Computed values

| compound | space group | theory | remark | formation energy [eV per atom] |
|---|---|---|---|---|
| tetragonal Cr2Mn3Al | P4/mmm | r2SCAN | - | 0.14 |
| trigonal ordered LiCNTe0.5Se0.5 | P3m1 | MACE-MPA-0 (machine-learned potential) | - | -0.24 |
| orthorhombic Sr2PbSb2 | Cmc21 | LDA | doubtful: it includes the strain energy of another functional's geometry | -0.76 |
| tetragonal Ba4MgO5 | I4/m | r2SCAN | - | -2.61 |